We ran LC-ωPBE-D3(BJ)/SMD//B3LYP-D4 with no outer waters on the aqueous conversion of [VO(C5H7O2)(H2O)3]⁺ (distorted octahedral, doublet, ligand bound by 2 carbonyl O) to [VO(C5H7O2)(H2O)2]⁺ (square pyramidal, doublet, ligand bound by 2 carbonyl O) (balanced by liquid water; ligand, in any protonation state: acetylacetonate) (remark: not checked against measurements) and found that its standard free energy change ΔG° at 25 °C is 1.4 kJ/mol.